r2SCAN with a full core hole gives an O atom (neighbours Zn at 2.01 Å (which has 4 O), Zn at 2.01 Å (4 O), In at 2.15 Å (6 O), In at 2.24 Å (6 O); 2.38 Å from the defect) at an O vacancy (charge +2; the missing O was bonded to 2 In and 1 Zn; nearest metals In at 2.0 Å, In at 2.1 Å, Zn at 2.3 Å, Ga at 3.1 Å and Zn at 3.2 Å) in low-density a-InGaZnO$_{4}$ model with ρ = 5.24 g·cm⁻³ (spectrum broadened by 1 eV, photon energies calibrated using the experimental ZnO peak) (remark: not checked against measurements; a learned potential made the glass; includes a lasting rearrangement of the glass) an O K-edge σ$_{abs}$ at peak 1 of 3 of 1.19 Mb, an O K-edge absorption cross section at the 2nd of 3 peaks of 0.78 Mb and an O K-edge XANES peak cross-section (peak 3 of 3) of 0.53 Mb.
transition-state theory on RPBE with r2SCAN+rVV10's prefactor predicts that the Mo monomer on Ta(110) with a quarter of the first-layer atoms replaced by Ag (remark: not checked against measurements; the added element's arrangement is assumed) has a hop frequency per pathway in the easiest direction at 25 °C of 3.9e-07 s⁻¹, a hop frequency per pathway in the easiest direction at 100 °C of 0.0029 s⁻¹, a hop frequency per pathway in the easiest direction at 250 °C of 73 s⁻¹ and a hop frequency per pathway in the easiest direction at 400 °C of 20000 s⁻¹.
rev-vdW-DF2 predicts that the elementary step Ir(CH$_{2}$CHCH$_{2}$)(CO)* + * → Ir(CH$_{2}$CHCH$_{2}$)* + CO* on Ir(211) (remark: this method puts whole depositions too far uphill) has a reaction energy for separately adsorbed reactants and products of -0.23 eV.
r2SCAN+rVV10 predicts that the reaction O(surface) + Cl2(g) → 2 Cl(surface) + 1/2 O2(g) on initially unmodified, bare monoclinic ZrO$_{2}$($\bar{1}$11) in which 0.8 O per square nanometre have each given way to 2 Cl (surface unit cell of 1.33 nm²) (remark: not checked against measurements) has a mean reaction energy between zero coverage and this coverage of -1.88 eV.
HSE06 (partly with r2SCAN force constants) + T-matrix and Boltzmann transport predicts that Mg on Al's site in alpha-Al2O3 (space group R-3c) (charge -1, no free-carrier scattering, 1e20 defects/cm³) (remark: the same calculation in r2SCAN missed its lab check on dopants that give free carriers; the defect's scattering is probably a little low) has a mean phonon-defect scattering rate τ⁻¹ at 2 THz from the force-constant perturbation V$_{K}$ alone of 0.044 ns⁻¹, a mean phonon-defect scattering rate τ⁻¹ at 3 THz from the force-constant perturbation V$_{K}$ alone of 0.23 ns⁻¹, a mean phonon-defect scattering rate τ⁻¹ at 4 THz from the force-constant perturbation V$_{K}$ alone of 0.81 ns⁻¹, a mean phonon-defect scattering rate τ⁻¹ at 6 THz from the force-constant perturbation V$_{K}$ alone of 6.8 ns⁻¹, a mean phonon-defect scattering rate τ⁻¹ at 8 THz from the force-constant perturbation V$_{K}$ alone of 28 ns⁻¹ and a mean phonon-defect scattering rate τ⁻¹ at 12 THz from the force-constant perturbation V$_{K}$ alone of 67 ns⁻¹.
r2SCAN+rVV10 gives (Ca, Ti) co-doped layered hexagonal AlN with 4.17% Ca and 4.17% Ti on the cation sites, layers held flat (cell and ions relaxed to zero stress, single Al$_{44}$Ca$_{2}$Ti$_{2}$N$_{48}$ SQS cell) a volume per cation of 20.01 Å^3 and a lattice constant ratio (c/a) of 1.256.
ωB97M-V with measured sublimation enthalpies predicts that the reaction Mo(C6H6)2(g) + 3 (CH3)3CNH2(g) → Mo(s) + 3 CH3CN(g) + 9 C2H4(g) (remark: this method missed its lab check) has a heat of reaction at 298 K (ΔH) of 7.56 eV.
G0W0 from r2SCAN + r2SCAN relaxation energies gives interstitial Pt in C (space group Fd-3m) (remark: a lower state may be missing; spin-orbit coupling matters here, and is left out; less sure for a partly filled d or f shell; an unsure finite-size correction; the host's gap may be too narrow; not converged with the cell's size; not checked against measurements) a double donor level (2+/+) above E$_{v}$ of 0.77 eV.
r2SCAN+rVV10 predicts that the reaction O-TaCl4* + BEt3 → O-TaEtCl3* + BEt2Cl (ligand swap with a co-reactant; following O-H* + TaCl5 → O-TaCl4* + HCl; the grafted Ta is bonded to one O and one OH of the surface) on α-cristobalite SiO$_{2}$(101) surface with a single-silanol density of 4.9 nm⁻² (surface cell area 1.63 nm²) has a ΔZPE‡ (transition state minus adsorbed state) of -0.07 eV, a difference in zero-point energy between the transition state and the separated reactants of -0.07 eV, a ΔZPE_ads before reaction of 0.00 eV and a ZPE correction to the reaction energy, separated reactants → separated products of -0.06 eV.
HSE06 ΔSCF gives a Si atom (bonded to 1 H at 1.50 Å and 3 Si at 2.37 to 2.38 Å; 5.0 Å from the defect's centre; 0.6 Å into the Si from the Si/SiO2 interface at the channel's lower face) at interstitial H (charge +1; 1.5 Å into the amorphous SiO2 from the SiO2/HfO2 interface nearest the channel's lower face) in a stack of HfO$_{2}$ on Si(110) with an interfacial SiO$_{2}$ layer (remark: atoms' shifts narrowly missed their lab check; one small model of the interface; the frozen core made Si's shifts 12% too large in test molecules) a silicon 2p core-electron binding energy relative to its average inside the Si with the defect absent of 0.33 eV.
optB88-vdW//rev-vdW-DF2 gives the reaction Al(CH3)2* + TiBr4* → Al(CH3)2Br* + TiBr3* on Al-terminated Al3Ti(110) (remark: the same calculation in rev-vdW-DF2 missed its lab check; the program warned about an electronic state; further bonds break past the saddle) an E$_{act}$ vs. separately adsorbed reactants of 0.32 eV.
harmonic transition-state theory on RPBE//rev-vdW-DF2 gives the reaction CH3N* → CH2N* + H* on Al/Ir-terminated IrAl(110) a log10 of the rate constant of the forward reaction in s⁻¹ at 200 °C of 4.5, a log10 of the rate constant of the forward reaction in s⁻¹ at 300 °C of 6.0, a log10 of the rate constant of the forward reaction in s⁻¹ at 400 °C of 7.0 and a log10 k$_{b}$ (s⁻¹ per site, unit coverages) at 300 °C of 3.3.
HSE06 + Boltzmann transport with a constant relaxation time gives Y5Ge3 (space group P63/mcm) (r2SCAN structure) (remark: the same calculation in r2SCAN missed its lab check on Hall coefficients for a constant mean free path) a weak-field ordinary Hall coefficient at 295 K with the magnetic field along the a axis of -18.1 ×10⁻¹⁰ m³/C, a R$_{H}$ (ordinary, B → 0, B ∥ c, T = 295 K, negative if electron-like) of -16.6 ×10⁻¹⁰ m³/C and a 295 K ordinary Hall coeff. (low field, avg. over directions, − for electrons, + for holes) of -17.6 ×10⁻¹⁰ m³/C.
ωB97X-D3(BJ) gives oxygen atom transfer between RhCl3 and N2O to give RhOCl3 and N2 in the gas phase (remark: a ground state's spin is unsure) a Rh Hirshfeld charge (first reactant) of 0.47 e.
transition-state theory on HSE06-D3(BJ)//r2SCAN+rVV10 predicts that the reaction Si-H* + HfCl4 → Si-Cl* + HfHCl3 on H/Si(100)-(2×1) at one H per dimer atom (cell footprint 1.18 nm², gas pressure set to 10 Pa) (remark: r2SCAN+rVV10 missed its lab check on sticking probabilities) has an E$_{a}$(from adsorbed state, 250 °C) in the Arrhenius rate law of 1.13 eV, a log10 of the rate constant from the adsorbed state in s⁻¹ at 250 °C of 1.1, a log10(k$_{rev}$/s⁻¹) at 250 °C of 10.1 and a log10 of the reaction probability at 250 °C of -9.8.
CCSD(T)//ωB97X-D3(BJ) predicts that the gas-phase ion-pair formation e⁻ + AlI → Al⁺ + I⁻ + e⁻ (remark: not checked against measurements) has a 0 K thermochemical limit for the reaction of 6.65 eV.